Simulation summary

crystal  symmetry  case  theory  remark  result
Fr3OI  P63/mmc  (10-10) surface, 21.1 Å film  GGA-PBEsol  -  electron affinity 2.0 eV
Mg₁₄InSn  P4/mmm, tetragonal  Mgᵢ× center, 32-atom simulation cell  r²SCAN  -  largest shift of a host atom 1.488 Å
RbCdCO3F  P-6c2  Cs substituting for Rb, 1 in 6  OFR2  doubtful: it includes the strain energy of another functional's geometry  substitution energy 0.1 eV
SnGe₃O₈  P2/m, monoclinic  Se_O center (site 3 of 4), 1 out of 32  HSE  -  theoretical widest gap near the Fermi level 1.893 eV; theoretical gap between filled and empty levels 1.893 eV
Ag₅Cu₂  R3̄m, rhombohedral  Pd_Ag center (site 1 of 3), 1 out of 20  GGA-PBEsol  -  density of states within about 0.4 eV of the Fermi level 0.269 states/eV per atom
In₂AlPAs₂  P3̄m1, trigonal  -  r²SCAN  -  volume 21 Å³/atom
Sn₃AsTe₂  -  film, in (110) orientation,, ≈12-Å-thick layer, indices in the ordered crystal's lattice basis  r²SCAN  -  theoretical band gap 0.0 eV
InSeO3F  P21/m  (010) surface, 10.2 Å film  HSE03  -  ionization energy 7.7 eV
Hf3Ta2C5  C2/m  neutral Hf-on-Ta antisite, 30-atom cell, from the pure elements  r2SCAN+D3(BJ)-ATM  -  defect formation energy -0.7 eV
In₂TeSe  R3̄m, rhombohedral  -  r²SCAN  -  density of states within about 0.2 eV of the Fermi level 0.483 states/eV per atom; mean Fermi velocity 7.828 10⁵ m/s
Ca4Y7PbO16  C2/m  far pair  SevenNet-l3i5+D3(BJ) (machine-learned potential)  -  interaction energy of the pair (negative for attraction) -0.253 eV
CrB-type MnB  -  -  GGA-PBEsol  -  density of states within about 0.4 eV of the Fermi level 0.674 states/eV per atom; spin polarisation near the Fermi level 26.04 %; largest spin moment on one atom 1.648 μB